zinc iodide (ZnI2) (space group P4_2/nmc, #137), isolated sheet, 3-layer by rVV10 -> cleavage energy 0.3 J/m2
matlockite-type BiOI, isolated sheet, 3-layer by PET-MAD-S 1.6+D3(BJ) (machine-learned potential) -> cleavage energy 0.3 J/m2